Simulation summary

transition-state theory on optB88-vdW//r2SCAN+rVV10 (no better than guessing on published processes) gives the initial uptake of Si2Cl6 after the inhibitor aniline (100 Pa; a layer with a one-molecule gap in each cell wherever it stays) on bare W(110) versus amorphous Si3N4 with 4.3 NH2 and 4.3 NH per nm² (p_precursor = 10 Pa) (remark: r2SCAN+rVV10 missed its lab check on sticking probabilities; first steps on ideal surfaces, not a film's selectivity; one patch of a glass that a learned potential made; the slab has a lower form; this approach missed its lab check on selectivity; uptake on W(110) may be too high) a log10 of the ratio of the uptake rate on W(110) to that on Si3N4 at 250 °C of 0.9, a log10 of the ratio of the uptake rate on W(110) to that on Si3N4 at 400 °C of 2.1 and a log10 of the ratio of the uptake rate on W(110) to that on Si3N4 at 550 °C of 2.7.